- Y2HfGeO7 (Cm), at 7.5 GPa: r²SCAN me* 0.61 m0